Simulation summary

* Mg2TlGa (space group F-43m): PBEsol+D3 density of electronic states g(E) within roughly 0.2 eV on either side of the Fermi level 0.391 states/eV per atom
* CuInO2 (space group P4mm): r2SCAN density of electronic states g(E) within roughly 0.2 eV on either side of the Fermi level 0.364 states/eV per atom, Fermi-surface average of vF 4.964 10⁵ m/s